{"formula": "Zn₃Au₄Y(101̄0) surface", "sg": "R3̄m, rhombohedral", "case": "6.4 Å thick layer", "xc": "DFT-LDA", "work function [eV]": 4.48}
{"formula": "hafnium monoboride (HfB)", "sg": "Cmcm, orthorhombic", "case": "(001)-oriented surface, 8.0 Å thick layer", "xc": "MACE-MPA-0 (machine-learned potential)", "surface energy [J/m2]": 2.51}
{"formula": "ruthenium monoboride (RuB)", "sg": "P6̄m2, hexagonal", "case": "ruthenium-site antimony (Sb_{Ru}), 1-in-18 replacement", "xc": "GGA-PBEsol", "substitution energy [eV]": 4.89}
{"formula": "Ga₃Al₅P₄As₄", "sg": "Cm, monoclinic", "xc": "PET-OMAD-S (machine-learned potential)", "bulk modulus [GPa]": 66}
{"formula": "ZrCd3", "sg": "Pm-3m", "case": "(111) surface, 12.5 Å film", "xc": "HSE03", "density of states within about 0.2 eV of the Fermi level [states/eV per atom]": 0.700}
{"formula": "Ni₃Mg", "sg": "P4̄m2, tetragonal", "case": "neutral missing nickel atom (v_{Ni}) (12-fold site), Mg-rich case, periodic cell with 24 atoms", "xc": "SevenNet-l3i5 (machine-learned potential)", "formation energy [eV]": 0.98}
{"formula": "ZnCd₃Se₂Te₂", "sg": "Amm2, orthorhombic", "case": "neutral zinc-on-tellurium antisite (Zn_{Te}), 32-atom host supercell", "xc": "HSE", "theoretical widest gap near the Fermi level [eV]": 1.129, "theoretical gap between filled and empty levels [eV]": 1.129}
{"formula": "SnPd₂Ba₅", "sg": "Fmmm, orthorhombic", "xc": "GGA-PBEsol", "theoretical gap between filled and empty levels [eV]": 0.000}
{"formula": "Cd5Zn3S3Se5", "sg": "P3m1", "xc": "GGA-PBEsol", "elastic constant C13 [GPa]": 41.22, "elastic constant C33 [GPa]": 109.7, "elastic constant C44 [GPa]": 15.86, "Poisson's ratio (Hill average)": 0.354}
{"formula": "ZnCoY₂", "sg": "P4/mmm, tetragonal", "xc": "GGA-PBEsol", "bulk modulus [GPa]": 77}
{"formula": "B8 aluminum arsenide", "case": "aluminum-site boron (B_{Al}), 1-in-18 replacement", "xc": "MACE-MPA-0 (machine-learned potential)", "substitution energy [eV]": 2.38}
{"formula": "Pd₂Pt₉Ti", "sg": "P4/mmm, tetragonal", "case": "neutral missing platinum atom (v_{Pt}) (site 1 of 4), 24 atoms per supercell, pure elements as reference", "xc": "PET-MAD-S 1.6 (machine-learned potential)", "formation energy [eV]": 1.77}
{"formula": "Pd₃VTi₄(110) surface", "sg": "P4/mmm, tetragonal", "case": "6.1 Å thick layer", "xc": "GGA-PBEsol", "surface energy [J/m2]": 2.07}
{"formula": "W", "sg": "Pm-3n", "case": "Cu substituting for W (12-fold site), 1 in 32", "xc": "HSE", "substitution energy [eV]": 1.47}
{"formula": "AlGa₂NiRu₂Ti₃", "sg": "Amm2, orthorhombic", "xc": "GGA-PBEsol", "density of states within about 0.4 eV of the Fermi level [states/eV per atom]": 0.653}
{"formula": "Sn₂CuPt₉", "sg": "P4/mmm, tetragonal", "case": "neutral missing tin atom (v_{Sn}), 24-atom host supercell", "xc": "r²SCAN", "density of states within about 0.4 eV of the Fermi level [states/eV per atom]": 0.809}
{"formula": "PrOI", "sg": "Cmme", "case": "Br substituting for I, 1 in 8", "xc": "HSE06+D3(BJ)", "net spin moment of the cell [μB]": 0.000, "largest spin moment on one atom [μB]": 1.902}
{"formula": "Ga₂PdRu", "sg": "Fm3̄m, cubic", "case": "neutral palladium-on-gallium antisite (Pd_{Ga}), 32 atoms per supercell, pure elements as reference", "xc": "r²SCAN+SOC", "formation energy [eV]": 0.43}
{"formula": "molybdenum phosphide (MoP)", "sg": "P3m1, trigonal", "case": "molybdenum-site tungsten (W_{Mo}), 1-in-18 replacement", "xc": "GGA-PBEsol", "density of states within about 0.4 eV of the Fermi level [states/eV per atom]": 0.399}
{"formula": "Al4SbP3", "sg": "P-43m", "xc": "r²SCAN", "shear modulus (Hill average) [GPa]": 45.49, "Young's modulus (Hill average) [GPa]": 114.5, "highest zone-centre vibration of the computed cell [cm⁻¹]": 412.7, "energy of mixing from AlP and AlSb in the F-43m structure [meV/atom]": 64.93, "Poisson's ratio (Hill average)": 0.259, "Vickers hardness (empirical estimate) [GPa]": 6.870}
{"formula": "Al₂C(112̄0) surface", "sg": "P6₃/mmc, hexagonal", "case": "9.3 Å thick layer", "xc": "GGA-PBEsol", "work function [eV]": 4.20}
{"formula": "ScYSe₂(112̄0) surface", "sg": "R3m, rhombohedral", "case": "5.7 Å thick layer", "xc": "BEEF-vdW", "theoretical band gap [eV]": 0.00}
{"formula": "Nb₃TaTi₃C₇", "sg": "R3m, rhombohedral", "case": "carbon-site chlorine (Cl_{C}) (site 5 of 7), 3.57% Cl substitution", "xc": "r²SCAN", "remark": "doubtful: the average over energy may be far from the value at the Fermi level itself, and can even change the other way", "density of states within about 0.4 eV of the Fermi level [states/eV per atom]": 0.277}
{"formula": "Zn₃PtY₂", "sg": "Pmm2, orthorhombic", "xc": "GGA-PBEsol", "density of states within about 0.4 eV of the Fermi level [states/eV per atom]": 0.634}
{"formula": "titanium dichloride (TiCl₂)", "sg": "R3m, rhombohedral", "case": "2D sheet, 3-layer-thick film", "xc": "HSE06+D3(BJ)", "electron effective mass [m_e]": 1.24}
{"formula": "Ni₃Pd₃Co(112̄0) surface", "sg": "R3m, rhombohedral", "case": "6.5 Å thick layer", "xc": "GGA-PBEsol", "magnetic moment [μB/atom]": 0.72}
{"formula": "CuGeP2", "sg": "I-42d", "xc": "optB88-vdW", "remark": "doubtful: it includes the strain energy of another functional's geometry", "formation energy [eV/atom]": 0.02}
{"formula": "Ba4BiP", "sg": "P4/mmm", "case": "neutral Ba vacancy, 24-atom cell, from the pure elements", "xc": "HSE", "remark": "doubtful: it includes the strain energy of another functional's geometry", "formation energy [eV]": 0.60}
{"formula": "TaNa₂CsS₄", "sg": "I4̄2m, tetragonal", "case": "sodium-site calcium (Ca_{Na}), 1-in-8 replacement", "xc": "DFT-LDA", "theoretical widest gap near the Fermi level [eV]": 2.491, "theoretical gap between filled and empty levels [eV]": 0.000}
{"formula": "Cd2SnBr6", "sg": "C2/m", "case": "Al substituting for Cd, 1 in 8", "xc": "HSE06+D3(BJ)", "remark": "doubtful: a missing or small moment may come from starting with too little spin, or none", "substitution energy [eV]": 1.34}
{"formula": "AlOs", "case": "film, in (110) orientation,, ~11 Å thick, outermost Os replaced by Fe", "xc": "r²SCAN", "theoretical band gap [eV]": 0.00}
{"formula": "AgNiF₂(112̄0) surface", "sg": "R3̄m, rhombohedral", "case": "7.3 Å thick layer", "xc": "r²SCAN", "surface energy [J/m2]": 0.73}